Computed values

cubic zinc telluride [F-43m, No. 216], 90° partial dislocation of Shockley type, 1/6⟨112⟩(111) slip system, line along ⟨110⟩, most stable core structure found, dipole array with a core–core distance of 20 Å; dielectric-dependent r²SCAN hybrid on r²SCAN geometries (remark: the same calculation in HSE06 missed its lab check; the cell has little or no gap, so it may not be converged; an electronic state is unsure; bands overlap or are partly filled); E_HOMO − E_VBM(bulk) over both dislocation cores, with bulk Eg = 2.5 eV 0.89 eV; lowest empty electronic level of the two cores, referenced to the bulk Ev (Eg,bulk = 2.5 eV) 0.89 eV
AlN [P63mc], threading edge (a-type) dislocation, Burgers vector 1/3⟨11-20⟩, line along [0001], glide plane (1-100), core structure: open 10 ring, dipole array with cores 18 Å apart; dielectric-dependent r²SCAN hybrid on r²SCAN geometries (remark: the same calculation in HSE06 missed its lab check); highest occupied level relative to the bulk VBM (bulk band gap 6.64 eV) 1.64 eV; E_LUMO − E_VBM(bulk) (bulk Eg = 6.64 eV) 4.71 eV
ZnO [P63mc], Frank–Shockley partial, Burgers vector 1/6⟨2-203⟩, line along ⟨11-20⟩, fault plane (0001), lowest core structure found, dipole array with cores 13 Å apart; dielectric-dependent r²SCAN hybrid on r²SCAN geometries (remark: the same calculation in HSE06 missed its lab check); E_HOMO − E_VBM(bulk) over both dislocation cores, with bulk Eg = 3.36 eV 1.05 eV; lowest empty electronic level of the two cores, referenced to the bulk Ev (Eg,bulk = 3.36 eV) 3.07 eV
cubic gallium arsenide [F-43m, No. 216], 90° partial dislocation of Shockley type, Burgers vector 1/6⟨112⟩, line along ⟨110⟩, glide plane (111), core structure: glide set, with the single-period reconstruction, dipole array with cores 20 Å apart; dielectric-dependent r²SCAN hybrid on r²SCAN geometries (remark: the same calculation in HSE06 missed its lab check; the cell has little or no gap, so it may not be converged; an electronic state is unsure; bands overlap or are partly filled); E_HOMO − E_VBM(bulk) over both dislocation cores, with bulk Eg = 1.37 eV 0.34 eV; lowest empty electronic level of the two cores, referenced to the bulk Ev (Eg,bulk = 1.37 eV) 0.34 eV
Ge [Fd-3m], 90° Shockley partial, Burgers vector 1/6⟨112⟩, line along ⟨110⟩, glide plane (111), core structure: glide set, with the single-period reconstruction, dipole array with cores 20 Å apart; r2SCAN meta-GGA (remark: the same calculation in HSE06 missed its lab check); highest occupied level relative to the bulk VBM (bulk band gap 0.34 eV) 0.02 eV; E_LUMO − E_VBM(bulk) (bulk Eg = 0.34 eV) 0.25 eV
hexagonal gallium nitride [P63mc, No. 186], Frank–Shockley partial dislocation, Burgers vector 1/6⟨2-203⟩, line along ⟨11-20⟩, fault plane (0001), core structure: 5/7 ring, with every atom fourfold, dipole array with cores 16 Å apart; HSE06 on r²SCAN geometries (remark: this method missed its lab check); E_HOMO − E_VBM(bulk) over both dislocation cores, with bulk Eg = 3.21 eV 1.89 eV; lowest empty electronic level of the two cores, referenced to the bulk Ev (Eg,bulk = 3.21 eV) 2.81 eV
cubic aluminum antimonide [F-43m, No. 216], sessile Lomer edge dislocation, Burgers vector 1/2⟨110⟩, line along ⟨110⟩, glide plane (001), core structure: 5/7 ring, dipole array with cores 22 Å apart; HSE06 on r²SCAN geometries (remark: this method missed its lab check; the crystal between the cell's cores is strongly sheared); E_HOMO − E_VBM(bulk) over both dislocation cores, with bulk Eg = 1.79 eV 0.34 eV; lowest empty electronic level of the two cores, referenced to the bulk Ev (Eg,bulk = 1.79 eV) 1.19 eV
cubic boron arsenide [F-43m, No. 216], positive Frank partial dislocation, partial with b = 1/3⟨111⟩ bounding a (111) stacking fault, ξ ∥ ⟨110⟩, lowest-energy core of those found, dipole supercell with cores 17 Å apart; dielectric-dependent r²SCAN hybrid on r²SCAN geometries (remark: the same calculation in HSE06 missed its lab check; the cell has little or no gap, so it may not be converged); E_HOMO − E_VBM(bulk) over both dislocation cores, with bulk Eg = 1.9 eV 0.78 eV; lowest empty electronic level of the two cores, referenced to the bulk Ev (Eg,bulk = 1.9 eV) 1.24 eV
cubic boron nitride [F-43m, No. 216], positive Frank partial dislocation, partial with b = 1/3⟨111⟩ bounding a (111) stacking fault, ξ ∥ ⟨110⟩, lowest-energy core of those found, dipole supercell with cores 12 Å apart; r2SCAN meta-GGA (remark: the same calculation in HSE06 missed its lab check; the cell has little or no gap, so it may not be converged; an electronic state is unsure; bands overlap or are partly filled); E_HOMO − E_VBM(bulk) over both dislocation cores, with bulk Eg = 5.0 eV 2.30 eV; lowest empty electronic level of the two cores, referenced to the bulk Ev (Eg,bulk = 5.0 eV) 2.44 eV